First-principles data

When unstrained GeO2 (C4 (rutile) type, P42/mnm) is measured, a = 4.4, c = 2.87 Å. When unstrained GeO2 (tetragonal, P42/mnm) is measured, the density is 6.24 g/cm³. With PBE, we obtain for rutile GeO2 (space group P4_2/mnm) (uniaxially strained by +1.6% along [100]) a lattice constant c of 2.898 Å, a density of 5.897 g/cm³, a mean distance to the nearest neighbour of 1.899 Å, a shortest distance from Ge to its first shell of neighbours of 1.899 Å, a longest distance from Ge to its first shell of neighbours of 1.962 Å and a mean transverse strain of -0.485 %.